Calculated properties

When C at the (3 -4 0)/(2 -11 10) Σ75 asymmetric GB (52.2°) of fcc Ir (lowest arrangement found, 3.61 solute atoms per nm²) is calculated with PBEsol (remark: not checked against measurements), the segregation energy per solute, mean, from its most favourable site in bulk Ir (negative if bound) is -1.81 eV.